First-principles data

r²SCAN predicts that intermetallic Zr6Co5Cu (Immm) has a mean Bader charge (Zr) of 1.34 e, a mean Bader charge (Co) of -1.37 e and a mean Bader charge (Cu) of -1.23 e.
r²SCAN gives intermetallic Sr2Mg6Zn (C2/m) a nearest neighbours (Mg–Zn) of 2.74 Å, a nearest neighbours (Mg–Mg) of 2.98 Å and a nearest neighbours (Sr–Mg) of 3.50 Å.
r²SCAN predicts that the niobium gallium carbide Nb4GaC2 (R-3m) has an interband ε2 (3 eV) of 15 and an interband ε2 (5 eV) of 12.
r²SCAN predicts that the chromium aluminum germanide CrAlGe (Fdd2) (remark: metallic, and in good metals electrons carry most of the heat) has a bulk over shear modulus of 1.25, a longitudinal sound speed of 5.58 km/s, a transverse sound speed of 3.47 km/s, a mean sound speed of 3.82 km/s, a Debye temperature of 464 K and a minimum lattice thermal conductivity of 1.2 W/(m K).